DFT results

Crystal	Symmetry	Method	ΔEf [eV/atom]
SrCu9Al4 intermetallic	#140	r²SCAN	-0.3
lanthanum tin nitride (La6Sn2N)	#225	r²SCAN	-0.8
Sr4Al3Sn intermetallic	#25	r²SCAN	-0.4
RbNaAgBi	P21/m	r2SCAN+rVV10	-0.4
cesium cerium actinium sulfide (Cs4CeAc3S8)	#166	r2SCAN+rVV10	-2.2
Ag3Sn3Se8	R-3m	r2SCAN+rVV10	-0.3
Ni5SnP	P4/mmm	r²SCAN	-0.3
rubidium sodium fluoride (Rb3NaF4)	#139	r²SCAN	-2.8
indium tantalum selenide (InTa3Se6)	#193	r2SCAN+rVV10	-0.9
C14H12O5S	P-1	r2SCAN+rVV10	-0.3
zinc platinum rhodium oxide (ZnPtRh2O6)	#65	r²SCAN	-1.0
Ca2RuIr3Ga4 intermetallic	#115	r²SCAN	-0.6
Pb2(C2O4)Br2	C2/m	r2SCAN+rVV10	-1.3
MoFe14Al intermetallic	#65	r²SCAN	0.0
palladium copper silicide (Pd8Cu2Si)	#12	r²SCAN	-0.2
V23C6	Fm-3m	r²SCAN	-0.3
Nb6FeNi intermetallic	#139	r²SCAN	0.0
FeNi5Pt6	Immm	r²SCAN	-0.2
sodium lutetium chromium oxide (NaLuCr2O8)	#119	r²SCAN	-2.4
HfMnAl intermetallic	#38	r²SCAN	-0.4
Tl3CeBi3S8	R-3m	r2SCAN+rVV10	-0.8
CsNa2Cu3P2	R-3m	r²SCAN	-0.4
gallium zirconium molybdenum oxide (GaZrMoO6)	#102	r2SCAN+U	-2.6
BaInSn6 intermetallic	#38	r²SCAN	-0.2
yttrium iridium germanide (YIrGe)	#129	r²SCAN	-0.9
AgHg(BF4)F2	#1	r2SCAN+rVV10	-2.2
hafnium copper silicide (Hf2CuSi4)	#63	r²SCAN	-0.5
terbium nickel boride (TbNi2B2)	#15	r²SCAN	-0.6
Au2HfAl intermetallic	#225	r²SCAN	-0.5
Na2HgOBr2	#63	r2SCAN+rVV10	-1.3
barium selenide (Ba2Se)	#164	r2SCAN+rVV10	-1.5
manganese chromium tin chloride (MnCrSnCl6)	#9	r2SCAN+U+rVV10	-1.3